Calculated properties

r²SCAN+rVV10 run on KF·2H₂O (No. 99) finished: density = 2.01 g/cm^3, cohesive energy (E_coh) = 3.63 eV per atom; vs observed: KF(H2O)2 (orthorhombic, Pmc21): density 1.671 g/cm³
r²SCAN+rVV10 run on MgVO₃ (No. 63) finished: density = 2.97 g/cm^3, energy above the lowest-energy combination of other phases = 24 meV/atom, cohesive energy (E_coh) = 5.89 eV per atom